Simulation summary

1. cyclo[CCHCH(O)CHCH]* + O* → cyclo[CCCH(O)CHCH]* + OH* on Mo(321): harmonic transition-state theory on optB88-vdW//rev-vdW-DF2 (remark: the same calculation in rev-vdW-DF2 missed its lab check on barriers) log10 of the site-normalized forward rate constant in s⁻¹ at unit coverages, 200 °C -2.5, log10 of the site-normalized forward rate constant in s⁻¹ at unit coverages, 300 °C 0.3, log10 of the site-normalized forward rate constant in s⁻¹ at unit coverages, 400 °C 2.3, log₁₀(k_−1/s⁻¹), reverse step, per site with θ = 1 for each reacting adsorbate, T = 300 °C -0.3
2. *RuO$_4$ → *RuO$_3$ + *O on Ru(0001) predosed with silicon to 11.8 atoms nm⁻², 1.02 nm² cell: harmonic transition-state theory on optB88-vdW//rev-vdW-DF2 (remark: the same calculation in rev-vdW-DF2 missed its lab check on clean surfaces' barriers; it may split as it lands; the layer has a lower arrangement that the search missed; the barrier may be too high, as the path starts above the reactants' lowest state; the saddle has no imaginary mode on a rigid slab; the surface itself rearranges; the layer rearranges into a lower form than its reference; may be too fast, as any rise to the separated fragments isn't counted) log10(k$_1$/s⁻¹), forward step, T = 200 °C 9.6, log10(k$_1$/s⁻¹), forward step, T = 300 °C 10.2, log10(k$_1$/s⁻¹), forward step, T = 400 °C 10.7